Q: What does r2SCAN+rVV10 give for the TiV$_{2}$O$_{4}$(3 1 0) surface (Fd$\bar{3}$m)?
A: The VBM depth below vacuum is 3.57 eV.

Q: What does DFT (r2SCAN) give for the (0 0 1) facet of BaTi$_{4}$O$_{9}$ (barium tetratitanate) (Pmmn)?
A: The VBM depth below vacuum is 7.40 eV.

Task: estimate the r2SCAN+rVV10 result for the (100) surface of InGa2Te3 (C2/m).
Answer: VBM depth below vacuum 4.43 eV

Task: estimate the DFT (r2SCAN) result for the In$_{2}$Ti$_{2}$O$_{7}$(1 1 1) surface (C2/m).
Answer: VBM depth below vacuum 7.09 eV

Task: estimate the DFT (r2SCAN) result for the α-beryllium sulfate(1 0 0) surface.
Answer: VBM depth below vacuum 9.10 eV

Q: What does r2SCAN+rVV10 give for the TlScSe$_{2}$(0001) surface (R$\bar{3}$m)?
A: The VBM depth below vacuum is 3.97 eV.

Q: What does r2SCAN+rVV10 give for the ordered Hg$_{0.2}$Cd$_{0.8}$Te(1 2 0) surface (I$\bar{4}$)?
A: The VBM depth below vacuum is 5.41 eV.

Task: estimate the DFT (r2SCAN) result for the (0 0 1) facet of K$_{2}$Dy(CO$_{3}$)(PO$_{4}$) (P2$_{1}$/m) (remark: 4f levels left out).
Answer: VBM depth below vacuum 4.20 eV

Q: What does r2SCAN+rVV10 give for the In$_{5}$As$_{3}$Se$_{3}$(0 1 0) surface (Cm)?
A: The VBM depth below vacuum is 5.75 eV.

Q: What does r2SCAN+rVV10 give for the ordered PbTe$_{0.5}$Se$_{0.5}$(10$\bar{1}$4) surface (R$\bar{3}$m)?
A: The VBM depth below vacuum is 4.69 eV.

Q: What does DFT (r2SCAN) give for the (10-12) surface of Mg2CdO3 (P-3m1)?
A: The VBM depth below vacuum is 5.26 eV.

Task: estimate the DFT (r2SCAN) result for the Na$_{2}$MgGeO$_{4}$(0 1 0) surface (Pc).
Answer: VBM depth below vacuum 5.34 eV

Q: What does DFT (r2SCAN) give for the (011) surface of Na3InF6 (P21/c)?
A: The VBM depth below vacuum is 7.80 eV.

Task: estimate the r2SCAN+rVV10 result for the (112) surface of MgCdSe2 (P-4m2).
Answer: VBM depth below vacuum 6.29 eV

Task: estimate the r2SCAN+rVV10 result for the In$_{2}$BiAs(1 1 0) surface (I$\bar{4}$2d).
Answer: VBM depth below vacuum 4.67 eV

Q: What does r2SCAN+rVV10 give for the (001) surface of Cu2CdGeTe4 (I-42m)?
A: The VBM depth below vacuum is 4.83 eV.